First-principles data

Formula	Space group	Case	Theory	Remark	Surface energy [J m⁻²]
tetragonal AgCu3	P4/nmm, #129	(1 0 0) surface, 4.1 Å slab	SG4	doubtful: it includes the strain energy of another functional's geometry	1.67
orthorhombic Pd5CuGa6	Cmmm, #65	(0 1 0) surface, 13.0 Å slab	PET-OMat-S (machine-learned potential)	-	0.72
monoclinic ordered CdS0.2Se0.2Te0.6	Cm, #8	(0 1 0) surface, 6.7 Å slab	HSE	-	0.28
rhombohedral RbIrTe2	R-3m, #166	(11-20) surface, 10.3 Å slab	PET-OMAD-S (machine-learned potential)	-	0.62
YScIn2N4	P4mm	(110) surface, 9.4 Å film	GGA-PBEsol	-	0.93
rhombohedral In6Sn7	R-3m, #166	(10-11) surface, 10.9 Å slab	GGA-PBEsol	doubtful: the cells may differ in a second way, such as a distortion that only some of them made, so their differences needn't come from the stated change	0.35
tetragonal Co2PtSi2	P4/mbm, #127	(1 0 0) surface, 16.5 Å slab	MACE-MPA-0 (machine-learned potential)	-	1.76
tetragonal Hf5Fe4Zn	P4/mmm, #123	(1 1 0) surface, 8.8 Å slab	HSE	doubtful: it includes the strain energy of another functional's geometry	2.58